[transition-state theory on r2SCAN+rVV10 (no better than guessing on published processes)] Si(110) with one H on each top Si atom versus amorphous SiO2 with 4.1 OH per nm², initial uptake of tricarbonyl(trimethylenemethane)ruthenium with no inhibitor, precursor at 10 Pa (remark: this method missed its lab check on sticking probabilities; first steps on ideal surfaces, not a film's selectivity; one patch of a glass that a learned potential made; the reference surface relaxed to a lower form; the slab has a lower form; this approach missed its lab check on selectivity): log10 rate ratio of uptake, H-terminated Si(110) versus SiO2, at 150 °C = -12.4